| compound | system | method | remark | result |
|---|---|---|---|---|
| bare Mo(110) | reaction Hf(NMe2)4 → C8H23HfN4* + H* (by C-H scission; Hf(NMe2)4 = tetrakis(dimethylamido)hafnium) at a full inhibitor layer of butanethiol (bound by BuSH → C4H9S* + ½ H2; 5.9 per nm²), less one molecule per cell,, 1.54 nm² cell | r2SCAN+rVV10 | an unconfirmed saddle | reacting C-H distance at the transition state 1.94 Å; reacting H-Mo distance at the transition state 1.98 Å; reacting C-Mo distance at the transition state 3.46 Å |
| bare Ru(0001) | reaction HfCpCl3 → C5H4Cl3Hf* + H* (by C-H scission; HfCpCl3 = trichloro(cyclopentadienyl)hafnium) at a full inhibitor layer of bis(dimethylamino)dimethylsilane (bound by SiMe2(NMe2)2 → SiC6H17N2* + ½ H2; 1.9 per nm²), 1.57 nm² cell | r2SCAN+rVV10 | the inhibitors move aside, over an unknown barrier | reacting C-H distance at the transition state 1.49 Å; reacting H-Ru distance at the transition state 1.68 Å; reacting C-Ru distance at the transition state 2.10 Å |
| clean W(110) | reaction Zr(NMe2)4 → C8H23N4Zr* + H* (by C-H scission; Zr(NMe2)4 = tetrakis(dimethylamido)zirconium) at a full inhibitor layer of acetylacetone (enol) (bound by Hacac → C5H7O2* + ½ H2; 2.7 per nm²), lateral cell area: 1.48 nm² | r2SCAN+rVV10 | an unconfirmed saddle | reacting C-H distance at the transition state 1.90 Å; reacting H-W distance at the transition state 1.87 Å; reacting C-W distance at the transition state 3.48 Å |
| clean Co(0001) | reaction Ru(EtCp)2 → C14H17Ru* + H* (by C-H scission; Ru(EtCp)2 = bis(ethylcyclopentadienyl)ruthenium) at a full inhibitor layer of aniline (bound by aniline → C6H6N* + ½ H2; 2.0 per nm²), less one molecule per cell,, lateral cell area: 1.47 nm² | r2SCAN+rVV10 | an unconfirmed saddle | reacting C-H distance at the transition state 1.57 Å; reacting H-Co distance at the transition state 1.52 Å; reacting C-Co distance at the transition state 1.95 Å |
| clean Cu(111) | reaction Hf(NMe2)4 → C8H23HfN4* + H* (by C-H scission; Hf(NMe2)4 = tetrakis(dimethylamido)hafnium) at a full inhibitor layer of benzotriazole (bound by benzotriazole → C6H4N3* + ½ H2; 4.7 per nm²), less one molecule per cell,, lateral cell area: 1.48 nm² | r2SCAN+rVV10 | the inhibitors move aside, over an unknown barrier | reacting C-H distance at the transition state 1.73 Å; reacting H-Cu distance at the transition state 2.82 Å; reacting C-Cu distance at the transition state 4.02 Å |